Simulation summary

With r2SCAN on r2SCAN+rVV10 cells, we obtain for Y$_{2}$O$_{3}$, amorphous phase (remark: a learned potential made the glass) a static dielectric constant of 17.87 and an electronic dielectric constant of 3.85.
Calculations on borophosphosilicate glass with three B and two P to 14 Si with r2SCAN on r2SCAN+rVV10 cells (remark: the glass is a bond-switching model) yield a static dielectric constant of 3.95 and an electronic dielectric constant of 2.19.
With r2SCAN on r2SCAN+rVV10 cells, we obtain for amorphous SiOCN with 11% H (remark: the glass is a bond-switching model) a static dielectric constant of 4.79 and an electronic dielectric constant of 2.75.
Calculations on borosilicate glass with four B to 15 Si with r2SCAN on r2SCAN+rVV10 cells (remark: the glass is a bond-switching model) yield a static dielectric constant of 3.62 and an electronic dielectric constant of 2.11.
With r2SCAN on r2SCAN+rVV10 cells, we obtain for GeSe, amorphous phase (remark: a learned potential made the glass) a static dielectric constant of 15.19 and an electronic dielectric constant of 8.98.